Simulation summary

CdI2-type hafnium diselenide was studied in HSE06, where its calculated VBM–CBM gap equals 0.93 eV. In experiments on HfSe2 (P-3m1), the band gap is 1.1 eV.

Within revPBE, Nb₃O₈Ta (No. 12) is found to have a calculated VBM–CBM gap of 0.00 eV.

GeIn₂O₇Si (No. 8) (uniaxially strained by -2% along [010]) was studied in HSE06@PBE, where its calculated VBM–CBM gap equals 4.25 eV.

Within PBEsol+D3(BJ), monoclinic sodium carbonate (+0.75% (001) biaxial strain) is found to have a calculated VBM–CBM gap of 4.17 eV.

Within PBE, BInP₂ (No. 115) (remark: doubtful: the gap is so narrow that the bands may be crossed or inverted) is found to have a calculated VBM–CBM gap of 0.14 eV.

Ga3Al2P5 (I-4m2) (on the lattice of Ga3Al2As5) was studied in PBE0, where its calculated VBM–CBM gap equals 2.40 eV.

L12 AgPt₃ (No. 221) (uniaxially strained by -1.5% along [001]) was studied in PW91, where its calculated VBM–CBM gap equals 0.00 eV.

Within PBE, CdO₆Sn₂Zn (No. 146) is found to have a calculated VBM–CBM gap of 1.35 eV.